Computed values

Calculations on O$_{C}$–v$_{C}$ in 4H-SiC (P6$_3$mc, no. 186) (hexagonal and quasi-cubic C sites, net spin 0 μB at charge 0 and 1 μB at charge -1, metastable configuration at charge 0) with DD-r²SCAN (remark: such values missed their lab check) yield a reorganisation energy λ for q = 0, starting at the q = -1 equilibrium geometry of 0.40 eV, a mean number of phonons emitted (Huang–Rhys factor) on relaxing in charge state 0 from the charge -1 geometry of 7.1, a ħΩ (charge 0, 0/-1 configuration coordinate) of 50 meV, a reorganisation energy λ for q = -1, starting at the q = 0 equilibrium geometry of 0.36 eV, a mean number of phonons emitted (Huang–Rhys factor) on relaxing in charge state -1 from the charge 0 geometry of 6.5 and a ħΩ (charge -1, 0/-1 configuration coordinate) of 46 meV. With HSE06, we obtain for C$_{O}$ in alpha-Al$_2$O$_3$ (R$\bar{3}$c, no. 167) (net magnetization 0 μB (q = +2), 1 μB (q = +1)) (remark: it has rearranged away from the named sites; a lower electronic state was found; one charge is never the lowest (negative U); such values missed their lab check) a reorganisation energy λ for q = +2, starting at the q = +1 equilibrium geometry of 2.26 eV, a mean number of phonons emitted (Huang–Rhys factor) on relaxing in charge state +2 from the charge +1 geometry of 31, a ħΩ (charge +2, +2/+1 configuration coordinate) of 69 meV, a reorganisation energy λ for q = +1, starting at the q = +2 equilibrium geometry of 4.44 eV, a mean number of phonons emitted (Huang–Rhys factor) on relaxing in charge state +1 from the charge +2 geometry of 79 and a ħΩ (charge +1, +2/+1 configuration coordinate) of 53 meV.